Computed values

Formula, Symmetry, Case, Theory, Remark, Result
Ti3GeO8, P2/m, "gap: HSE06, wavelength: 193, period: 100, width: 30, height: 150", an index that was given by hand, with an index that was given by hand, WGP extinction ratio at 193 nm 34.0 dB; wire-grid transmittance T at λ = 193 nm 30 %; 193 nm refractive index (RI) of the film 2.07; film k at 193 nm 1.08
xenotime YPO4, I41/amd, -, hybrid DFT (HSE06), -, magnetic moment per atom 0.00 μ_B/atom
YB, R-3m, -, r2SCAN+rVV10, -, elastic shear modulus 31 GPa; Young's modulus 83 GPa
Mn2Cr3TiB4, Amm2, "double counting: fixed, bands: r2scan, kelvin: 600, wavelength: 5000", "r2SCAN+DMFT at 600 K with a fixed double counting, paramagnetic, from the conductivity under 0.5 eV", -, plasma energy ħω_p from σ1(ω) below 0.5 eV in dynamical mean-field theory 4.56 eV